Ni2SnO4 (Fd-3m) by r2SCAN → shear modulus 58 GPa, Young's modulus 157 GPa
dititanium carbide (#224) by r2SCAN → shear modulus 11 GPa, Young's modulus 32 GPa
W4S9 (R3m) by r2SCAN+D4 → shear modulus 22 GPa, Young's modulus 55 GPa
ScIrH3 (#63) by r2SCAN → shear modulus 73 GPa, Young's modulus 183 GPa
Ca2CrSiO7·3H2O (#146) by r2SCAN+rVV10 → shear modulus 31 GPa, Young's modulus 80 GPa
MgCo2Be8Si (#160) by r2SCAN → shear modulus 156 GPa, Young's modulus 346 GPa
Co2ZrSi (#225) by r2SCAN → shear modulus 83 GPa, Young's modulus 218 GPa
Fe5Ir7 (Cmmm) by r2SCAN → shear modulus 135 GPa, Young's modulus 347 GPa
BeAl2O4 (Fd-3m) by r2SCAN → shear modulus 168 GPa, Young's modulus 405 GPa [experimental value: BeAl2O4 (Pnma): Young's modulus 446 GPa; BeAl2O4 (olivine, Pnma): shear modulus 158.58 GPa (298 K, Hill average from single-crystal constants, ultrasonic pulse)]
LuCoC (P42/mmc) by r2SCAN → shear modulus 73 GPa, Young's modulus 187 GPa
ScNbFe3Ge (#186) by r2SCAN → shear modulus 86 GPa, Young's modulus 216 GPa
Li2CuSiO4 (C2/c) by r2SCAN → shear modulus 50 GPa, Young's modulus 129 GPa
Sr2N3H (#109) by r2SCAN → shear modulus 35 GPa, Young's modulus 89 GPa
FeP2TeO8 (#2) by r2SCAN+U → shear modulus 17 GPa, Young's modulus 39 GPa
Mn2Fe5GaN8 (#119) by r2SCAN → shear modulus 55 GPa, Young's modulus 149 GPa
Ti3Nb2Mn6Al (P-3m1) by PBEsol → shear modulus 80 GPa, Young's modulus 213 GPa
CuFeO(OH)2F (#2) by r2SCAN+U+rVV10 → shear modulus 49 GPa, Young's modulus 126 GPa
MgHgZn2S4 (#82) by r2SCAN → shear modulus 25 GPa, Young's modulus 67 GPa
CaLaCo2Ru2 (#44) by PBEsol → shear modulus 31 GPa, Young's modulus 86 GPa
CoMoN2 (#194), nonmagnetic calculation by r2SCAN → shear modulus 186 GPa, Young's modulus 472 GPa
TaNbW2S8 (#25) by r2SCAN+D4 → shear modulus 33 GPa, Young's modulus 83 GPa
Gd2Mn2O7 (Imma) by r2SCAN+U → shear modulus 111 GPa, Young's modulus 281 GPa
CrCoNiCuH4 (Cm) by r2SCAN → shear modulus 51 GPa, Young's modulus 137 GPa
CsCl-type barium selenide by r2SCAN+rVV10 → shear modulus 23 GPa, Young's modulus 59 GPa
In2GeSe4 (#12) by r2SCAN+rVV10 → shear modulus 25 GPa, Young's modulus 64 GPa
Fe4Os3Ir9 (#223) by r2SCAN → shear modulus 164 GPa, Young's modulus 418 GPa
BaSn2 (#164) by PBEsol → shear modulus 20 GPa, Young's modulus 52 GPa
TaTcOsGe (#216) by r2SCAN+rVV10 → shear modulus 111 GPa, Young's modulus 295 GPa
BiRuO4 (#4) by r2SCAN → shear modulus 62 GPa, Young's modulus 160 GPa
Be3Zr2O7 (#113) by r2SCAN → shear modulus 115 GPa, Young's modulus 289 GPa
TlCuFe2Se2S2 (#3) by r2SCAN → shear modulus 12 GPa, Young's modulus 30 GPa
LiVSiO4 (P4122) by r2SCAN+U → shear modulus 108 GPa, Young's modulus 270 GPa